beta-gallium oxide [C2/m, monoclinic], defect pair of a calcium-for-gallium substitution and a lithium-for-gallium substitution (CaGa–LiGa), charge -2, spin 1/2, on the Ga site with 4 O at a mean 1.84 Å and the Ga site with 6 O at a mean 2.00 Å, about C1 symmetry, nucleus: O with 3 Ga at 1.84 to 1.96 Å, 2.76 Å from the atom with the most spin
functional: r2SCAN on HSE06 geometries
¹⁷O NQCC: 6.86 MHz
Voronoi spin population of the atom: 0.017 electrons

Ti2AlN [P63/mmc], added Sb atom, having taken the site of one Al, which it pushed off
functional: r²SCAN
magnetic moment on the Sb atom: 0 Bohr magnetons
relaxation volume: 15.1 Å^3
shortest antimony-titanium distance: 2.81 Å
shortest antimony-aluminum distance: 3.06 Å

GeSe₂ glass, one Kr atom
functional: rev-vdW-DF2 on r2SCAN+rVV10 geometries
remark: not checked against measurements; a learned potential made the glass; in some cells one of the path's saddles is unconfirmed, so the barrier may be too low
gas permeation barrier, taken as the maximum insertion energy along the easiest path through the glass with respect to the free gas (median of 5 supercells): 0.92 eV

indium gallium oxide (amorphous, 1 In per 2 Ga), O atom (bonded to 3 Ga at 1.81 to 2.04 Å), defect-free, quenched sample 5
functional: LAK on r2SCAN geometries
remark: such values missed their lab check; a learned potential made the glass
C_Q(¹⁷O): 5.33 MHz

ZrSiO4 [I41/amd], vacancy of Zr, net spin 1 μB at charge +1 and 0 μB at charge 0
functional: HSE06
ε(+1/0) − Ev: 1.09 eV
Ec − ε(+1/0): 5.37 eV

wurtzite AlN [P63mc], Mg on Al's site next to a vacancy of N, charge -1, spin 1/2, about Cs symmetry, nucleus: Mg with 3 N at 2.03 to 2.07 Å, part of the defect, 3.0 Å from the atom with the most spin
functional: HSE06
remark: the isotropic part lacks core polarization
A_iso(²⁵Mg): 0.52 MHz
anisotropic ²⁵Mg hyperfine coupling constant b (A∥ = a + 2b): -0.76 MHz

a-HfO₂ on a-In₃GaZn₂O₈, O atom (bonded to 1 Ga at 1.87 Å and 2 In at 2.07 to 2.22 Å; 3.4 Å from the defect's centre; 3.1 Å into the amorphous In3GaZn2O8 from the interface) at an O vacancy with added 2 H (charge +2; 1.3 Å into the amorphous In3GaZn2O8 from the interface) in a stack
functional: r2SCAN ΔSCF on HSE06 geometries
remark: atoms' shifts narrowly missed their lab check; one small model of the interface
core-level shift (CLS) of O 1s from its mean binding energy inside the pristine (defect-free) amorphous In₃GaZn₂O₈: 0.22 eV

6-atom Sb cluster on the clean buckled-dimer Si(100)-p(2×2) surface, lowest form found, unreacted with the surface
functional: HSE06+D3(BJ)//r2SCAN+rVV10
remark: the same calculation in r2SCAN+rVV10 missed its lab check; the intact adatom is only metastable
per-atom dissociation energy of the supported cluster into isolated adatoms: 0.68 eV

gaseous GeO, name: germanium monoxide
functional: G0W0@ωB97X-D3(BJ)//ωB97X-D3(BJ)
remark: not checked against measurements
EB of occupied level 4 (numbered from the HOMO, degenerate levels grouped): 27.9 eV

saddle point for the gas-phase SiH₂I₂ + SiH₂Cl₂ → SiHCl₂SiHI₂ + H₂ silylation reaction, singlet path
functional: ωB97X-D3(BJ)
H-Si distance (shorter breaking bond): 1.69 Å
H-Si Mayer bond order (shorter breaking bond): 0.44
H-Si distance (longer breaking bond): 1.94 Å
H-Si Mayer bond order (longer breaking bond): 0.19
forming Si-Si bond distance: 2.57 Å
MBO of the forming Si–Si bond: 0.60

C [Fd-3m], Si on C's site next to interstitial C, charge +1, spin 1/2, about Cs symmetry, nucleus: C with 4 C at 1.48 to 1.58 Å, 2.18 Å from the atom with the most spin, mean of 2 alike
functional: HSE06
isotropic ¹³C hyperfine coupling constant: 27.2 MHz
axial component b of the carbon-13 hyperfine tensor (A∥ = a + 2b): 2.56 MHz
Voronoi spin population of the atom: 0.020 electrons
s contribution to the site's PAW-sphere spin magnetisation: 0.004 electrons
p contribution to the site's PAW-sphere spin magnetisation: 0.009 electrons

amorphous In-Ga-Zn oxide (In:Ga:Zn = 4:2:3), H on metal at interstitial H (charge -1)
functional: r²SCAN
remark: such values missed their lab check, which had only other elements; a learned potential made the glass; some sites include a lasting rearrangement of the glass; most sites probably have a lower form
magnitude of the ²H NQCC C_Q, 24-site average: 0.056 MHz
min. absolute ²H QCC (C_Q, 24 sites): 0.033 MHz
maximum magnitude of the ²H quadrupolar coupling constant C_Q over 24 sites: 0.074 MHz
²H C_Q magnitude std. dev. (1σ, 24 sites): 0.012 MHz
²H NQCC magnitude abs(C_Q), averaged over the 6 sites where it is bonded to 1 In and 1 Zn: 0.064 MHz

cubic scandium oxide, potassium interstitial (Kᵢ)
functional: r²SCAN
remark: this charge state isn't settled
distance between K and its nearest neighbor O in the -1 charge state: 2.32 Å

boundary diffusion of S in hcp Ru along the (101̄1)[12̄10] symmetric tilt boundary
functional: RPBE
remark: the same calculation in r2SCAN missed its lab check
migration energy of the S–vacancy pair on Ru sites along [12̄10]: 1.86 eV
migration energy of the S–vacancy pair on Ru sites along [101̄2̄]: 2.51 eV
S interstitial(cy) migration barrier along [12̄10]: 1.04 eV
S interstitial(cy) migration barrier along [101̄2̄]: 2.47 eV

orthorhombic yttrium fluoride [Pnma, orthorhombic], rhenium-for-yttrium substitution (ReY)
functional: r²SCAN
remark: this charge state isn't settled
distance between Re and its nearest neighbor F in the -4 charge state: 2.10 Å
Re displacement from the ideal lattice site, charge state -4: 1.26 Å

the reaction Si2H6* + Cl* → SiH3SiH2* + HCl* on Si-terminated MnP-type RhSi(011) (axes b < a < c) precovered with 8.8 Cl per nm², 1.58 nm² cell
functional: optB88-vdW//rev-vdW-DF2
remark: the same calculation in rev-vdW-DF2 missed its lab check on clean surfaces' barriers; an adsorbed state may be short-lived; DFT didn't follow the whole path
reverse activation energy relative to the separately adsorbed products: 1.10 eV